Calculated properties

[PBE] V2CO (11-20) surface (R-3m), 8.7-Å-thick slab (remark: doubtful: it includes the strain energy of another functional's geometry): surface energy γ = 2.23 J/m^2
[PBEsol] Co3Pd (110) surface (Pmmm), 8.3-Å-thick slab: surface energy γ = 2.11 J/m^2
[r2SCAN] hcp Cu (P63/mmc), (0001) surface, 16.5 Å film: surface energy γ = 1.52 J/m^2 [expt.: Cu (Fm-3m): mean surface energy = 1.72 J/m² (at melting point)]
[MACE-MPA-0 (machine-learned potential)] TiIrSi2 (110) surface (Pmc21), 8.9-Å-thick slab: surface energy γ = 1.07 J/m^2
[MACE-MPA-0 (machine-learned potential)] magnesium metasilicate (100) surface (C2/m), 20.8-Å-thick slab: surface energy γ = 0.86 J/m^2
[MACE-MPA-0 (machine-learned potential)] epsilon-tantalum nitride (10-10) surface (P-62m), 7.4-Å-thick slab: surface energy γ = 1.80 J/m^2
[PBE] PtPdNi2 (110) surface (Pmmm), 8.7-Å-thick slab: surface energy γ = 1.60 J/m^2
[optB86b-vdW] PdIn (110) surface (Pm-3m), 11.5-Å-thick slab (remark: doubtful: it includes the strain energy of another functional's geometry): surface energy γ = 0.97 J/m^2
[PET-OMAD-S (machine-learned potential)] CuInTe2 (C2/m), (010) surface, 4.1 Å film: surface energy γ = 0.29 J/m^2
[r2SCAN] wurtzite zinc sulphide (11-20) surface, 3.8-Å-thick slab: surface energy γ = 0.42 J/m^2
[PBE] CoAuSi2 (100) surface (Pmn21), 5.3-Å-thick slab: surface energy γ = 1.26 J/m^2
[MACE-MPA-0 (machine-learned potential)] lithium calcium silicate (100) surface (I-42m), 12.6-Å-thick slab: surface energy γ = 1.04 J/m^2